DFT results

rhombohedral MgBe₂Ta₂N₄ (R3̄m) was studied in r²SCAN+rVV10, where its density ρ equals 9.49 g/cm3, its energy relative to the most stable decomposition products equals 116 meV/atom and its cohesive energy equals 6.29 eV/atom. Within r2SCAN, tetragonal NaSbN₂ (I4̄2d) (nonmagnetic calculation) is found to have a density ρ of 4.67 g/cm3.